Simulation summary

1. trigonal ordered MgS$_{0.5}$Se$_{0.25}$Te$_{0.25}$ [P3m1], -1% isotropic strain within the (0001) plane: PBEsol (0001) out-of-plane strain 1.069 %
2. rhombohedral Ga$_{4}$AlN$_{2}$As$_{3}$ [R3m], +1% isotropic strain within the (0001) plane: r2SCAN (0001) out-of-plane strain -0.481 %
3. La3CuSnSe7 [P63], +1% biaxial strain in the (0001) plane: r2SCAN (0001) out-of-plane strain -1.060 %
4. epsilon-Fe$_{3}$Ge, -3.6% isotropic strain within the (0001) plane: PBEsol (0001) out-of-plane strain 2.252 %
5. rhombohedral BaCu$_{4}$P$_{2}$ [R$\bar{3}$m], -1% isotropic strain within the (0001) plane: r2SCAN (0001) out-of-plane strain 0.627 %
6. rhombohedral Ga$_{5}$Al$_{2}$P$_{3}$Sb$_{4}$ [R3m], +1% isotropic strain within the (0001) plane: r2SCAN (0001) out-of-plane strain -0.453 %
7. rhombohedral Ta$_{7}$Cu$_{6}$ [R$\bar{3}$m], +1.5% isotropic strain within the (0001) plane: r2SCAN (0001) out-of-plane strain -1.089 %
8. ZrSnPtSe6 [P3m1], +1% biaxial strain in the (0001) plane: HSE06+D3 (0001) out-of-plane strain -1.129 %
9. rhombohedral Hg$_{3}$Zn$_{4}$Te$_{7}$ [R3m], -3% isotropic strain within the (0001) plane: r2SCAN (0001) out-of-plane strain 2.092 %
10. CuH [P63mc], -1.2% biaxial strain in the (0001) plane: PBEsol (0001) out-of-plane strain 1.232 %
11. Ta$_{2}$GaC MAX phase, +2% isotropic strain within the (0001) plane: r2SCAN (0001) out-of-plane strain -2.138 %
12. hexagonal Pb$_{3}$Si$_{3}$N$_{8}$ [P$\bar{6}$], -0.8% isotropic strain within the (0001) plane: HSE06 (0001) out-of-plane strain 0.191 %